[a mean-field microkinetic model on optB88-vdW//rev-vdW-DF2 (worse than guessing on published processes)] thermal ALD of TiAl on Al-terminated γ-TiAl(110) from TiCpCl3, then Al(CH3)3, doses: 10 Pa for 2 s then 100 Pa for 10 s, with 5 s purges (remark: this model missed its lab check; the model has no sink for the precursor's carbon, so any that stays limits growth; the cycles deposit an excess of the co-reactant's metal, with solid C favoured; the co-reactant alone keeps depositing its own metal): net Ti loading per cycle at T = 400 °C = 0.0081 atoms/nm²